DFT results

We ran r2SCAN+rVV10 on lead zirconate (100) [Pbam]/ruthenium monosilicide (110) [P213] and found that its work of separation is 1.03 J/m², its shortest distance across is 1.73 Å and its interface dipole is -1.11 eV.

When Y2Zn2Te [R-3m] is calculated with r²SCAN, the magnetic moment is 0.0 μB/atom.

When hafnium nitride (100) [Fm-3m]/yttrium scandate (001) [Pnma] is calculated with r2SCAN+rVV10, the shortest distance across is 2.04 Å and the interface dipole is -0.302 eV.

When tantalum disulfide (0001) [P63/mmc]/hafnium (0001) [P63/mmc] is calculated with r2SCAN+rVV10, the work of separation is 3.39 J/m², the shortest distance across is 2.51 Å and the contact potential is 1.49 eV.